Calculated properties

When ordered MoS$_{0.75}$Se$_{0.5}$Te$_{0.75}$ (space group Cm) is calculated with r2SCAN+D3(BJ)-ATM (remark: doubtful: it includes the strain energy of another functional's geometry), the formation energy from the elements is -0.67 eV/atom.
When Pt$_2$Ni$_3$ (space group C2/m) is calculated with PET-OMat-S (machine-learned potential), the formation energy from the elements is -0.08 eV/atom.